r²SCAN+rVV10 gives BiZn6IO12 in R-3 a D_calc of 6.70 g cm⁻³, a formation energy ΔE_cp relative to the most competing phases of 44 meV atom⁻¹ and an E_coh per atom of 3.63 eV per atom.
r2SCAN meta-GGA gives Ba4MgHf3O11 in Pmmm a D_calc of 7.46 g cm⁻³, a formation energy ΔE_cp relative to the most competing phases of 81 meV atom⁻¹ and an E_coh per atom of 6.59 eV per atom.
r2SCAN meta-GGA gives CrRe3C2 in P-6m2 (nonmagnetic calculation) a D_calc of 15.96 g cm⁻³, an E_coh per atom of 6.91 eV per atom and an electronic DOS g(E_F) of 0.353 per eV per atom.
r2SCAN meta-GGA predicts that LiCu3SiTe2Se2 in Pnma has a D_calc of 5.49 g cm⁻³ and an E_coh per atom of 3.43 eV per atom.